DFT results

r²SCAN+rVV10 predicts that VZrS2Se2 (P-3m1) (+2% (0001) biaxial strain) has a magnetic moment of 0.17 μB per atom.
r2SCAN meta-GGA predicts that L12 Ni3Pt (Pm-3m) (-1% (111) biaxial strain) (remark: doubtful) has a magnetic moment of 0.70 μB per atom. Experimentally, unstrained Ni3Pt (Cu3Au type (L1_2), ordered, Pm-3m) has a saturation moment per atom of 0.38 μB (annealed, ordered; extrapolated to 0 K).
TM predicts that VSe2 (R3m) (at 0.5 GPa) has a magnetic moment of 0.31 μB per atom.
PBEsol+SOC gives Co5WSi4 (cobalt tungsten silicide) (P4/mmm) a magnetic moment of 0.28 μB per atom.
LDA (VWN) gives intermetallic CrAu2 (I4/mmm) (-1.2% [001] uniaxial strain) a magnetic moment of 0.00 μB per atom.
r2SCAN meta-GGA predicts that Mo6Co7 (R-3m) (+0.8% uniaxial strain along [0001]) has a magnetic moment of 0.90 μB per atom.
DFT (PBEsol) gives VSi2C3 (Cmc21) (Cmc21 order with 56% unlike pairs) a magnetic moment of 0.16 μB per atom.
LDA (VWN) gives intermetallic TiMnCo4 (F-43m) a magnetic moment of 1.22 μB per atom.